First-principles data

| crystal | symmetry | case | theory | remark | result |
|---|---|---|---|---|---|
| carbon (C) | - | substitutional N in a sheet, 1 out of 32 | PBE+D3 | doubtful: the moment doesn't fit the electron count, so bands are partly filled on this k-mesh | net μ_spin per cell 0.556 μ_B; maximum spin magnetic moment on a single atom 0.062 μ_B |
| Ca₄Sb₂Se | P6̄m2 | Sn-on-Sb substitution, doped with 25% tin | PBE+D3 | - | net μ_spin per cell 1 μ_B; maximum spin magnetic moment on a single atom 0.315 μ_B |
| Hf₃ZrO₈ | Amm2 | Nb-on-Hf substitution (site 1 of 2), 1 out of 6 | r²SCAN | - | net μ_spin per cell 1 μ_B |
| zinc-blende scandium nitride | - | neutral Sc vacancy defect, 32-atom host supercell | r²SCAN | - | net μ_spin per cell 3 μ_B; maximum spin magnetic moment on a single atom 0.446 μ_B |
| B₆C₃SeS₂ | - | neutral antisite S on the B sublattice (3-fold site) in a sheet, 36-atom host supercell | PBEsol | doubtful: the moment doesn't fit the electron count, so bands are partly filled on this k-mesh | net μ_spin per cell 0.556 μ_B; maximum spin magnetic moment on a single atom 0.018 μ_B |
| LuTlPI | - | S-on-I substitution in a sheet, doped with 25% sulfur | AM05 | doubtful | net μ_spin per cell 0.000 μ_B; maximum spin magnetic moment on a single atom 0.000 μ_B |
| GaAlO3 | R-3 | neutral Al vacancy, 40-atom cell | LDA | - | net μ_spin per cell 3 μ_B; maximum spin magnetic moment on a single atom 0.368 μ_B |
| Mo2SSe3 | P3m1 | Fe substituting for Mo (next to 6 Se), 1 in 8 | PBE+D3(BJ) | doubtful | net μ_spin per cell 2.001 μ_B |
| β-Si3N4 | P63/m | S substituting for N (site 1 of 2), 1 in 16 | PBE | doubtful | net μ_spin per cell 0.143 μ_B; maximum spin magnetic moment on a single atom 0.008 μ_B |
| TaNb₂N₃ | R32 | neutral Ta vacancy defect, 24-atom supercell at -1% (0001) epitaxial strain | mBJ | doubtful: the moment doesn't fit the electron count, so bands are partly filled on this k-mesh | net μ_spin per cell 1.148 μ_B; maximum spin magnetic moment on a single atom 0.160 μ_B |
| GaAlAsSb | P3m1 | O substituting for As (next to 4 Al), 25% O | LAK | - | net μ_spin per cell 0.959 μ_B; maximum spin magnetic moment on a single atom 0.175 μ_B |
| CuAlCr4S8 | I-4m2 | neutral Cr vacancy, 28-atom cell | PBEsol | - | net μ_spin per cell 18 μ_B; maximum spin magnetic moment on a single atom 2.847 μ_B |
| BiSb₃Se₃Te₃ | Cm | As-on-Se substitution (site 2 of 3), 1 out of 9 | PBEsol+D3 | doubtful | net μ_spin per cell 0.000 μ_B; maximum spin magnetic moment on a single atom 0.000 μ_B |
| Li₂PdO₂ | Immm | neutral Pd vacancy defect, 45-atom host supercell | r²SCAN | doubtful: the moment doesn't fit the electron count, so bands are partly filled on this k-mesh | net μ_spin per cell 1.801 μ_B; maximum spin magnetic moment on a single atom 0.286 μ_B |
| SnGeO₄ | Cmmm | neutral Sn vacancy defect, 24-atom host supercell | LDA | doubtful | net μ_spin per cell 2.093 μ_B |
| MgB₂TiO₆ | R3̄ | neutral B vacancy defect, 40-atom host supercell | vdW-DF-C09 | - | net μ_spin per cell 3 μ_B; maximum spin magnetic moment on a single atom 0.563 μ_B |